{"formula": "Ca₂Fe₂N₃", "sg": "C2/m", "xc": "Boltzmann equation in r2SCAN", "remark": "without scattering by spins", "mean lattice thermal conductivity at 300 K by the Boltzmann equation in r2SCAN [W/(m K)]": 7.83, "mean lattice thermal conductivity in r2SCAN at 300 K in grains of 50 nm [W/(m K)]": 4.7}